First-principles data

Formula  Symmetry  Case  Functional  Total magnetization of the cell [μ_B]  Maximum local spin moment [μ_B]
ordered AlP0.5As0.5  R3m, no. 160  Al_{As}× center, biaxially strained by +1.2% in the (0001) plane ({111} in cubic notation), cell of 28 atoms  PBEsol  1.999  0.181